[r2SCAN+rVV10] bare Cu2O(111), reaction AlMe3 → AlMe2* + Me* (dissociative adsorption), 1.24 nm² cell (remark: the reference surface relaxed to a lower form): d_Al–O (newly formed bond, final state) = 1.87 Å, d_C–Cu (newly formed bond, final state) = 1.90 Å
[r2SCAN+rVV10] hydroxylated monoclinic ZrO2(-111), with 2.3 terminal OH, 2.3 bridging OH and 2.3 H2O per nm², reaction O-H* + AlMe2(OiPr) → O-AlMe(OiPr)* + CH4 (first ligand exchange), 1.33 nm² cell: d_Al-O (new bond, final state) = 1.84 Å
[r2SCAN+rVV10] hydroxyl-terminated β-Ga2O3(010), 5.8 terminal OH and 5.8 bridging OH per nm², reaction O-H* + AlCl3 → O-AlCl2* + HCl (first ligand exchange), 1.37 nm² cell: d_Al-O (new bond, final state) = 1.73 Å